First-principles data

Formula, Symmetry, System, Theory, Density of states within about 0.2 eV of the Fermi energy [states/eV per atom]
Cu4Ag5, "Fmm2, orthorhombic", -, GGA-PBEsol, 0.267
TaPt2, -, "(001) film, about 10 Å thick", optB86b-vdW, 0.583